crystal	space group	system	theory	strain energy [meV per atom]	average in-plane stress (tensile positive) [GPa]
FeLaMg2Ba	P4/mmm	+1% biaxial strain in the (001) plane	MACE-MPA-0 (machine-learned potential)	1.153	0.622